At the DFT-r2SCAN level, an O atom (bonded to 2 In, 1 Ga and 1 Zn; 3.68 Å from the defect) at interstitial H (charge -1; as H on metal; nearest metals Zn at 1.7 Å, Ga at 1.9 Å, In at 3.0 Å, In at 3.3 Å and Zn at 3.4 Å) in amorphous InGaZnO4 (remark: not checked against measurements; a learned potential made the glass; usually not the lowest form at this charge; without the cell's charged background, about 0.2 eV higher per unit of positive charge; with the core hole its sign may differ) shows an O 1s binding energy shift in the initial-state approximation, relative to the O mean in the pristine film of -0.42 eV and an initial-state oxygen 1s core-electron binding energy minus that of the same atom without the defect of -0.05 eV.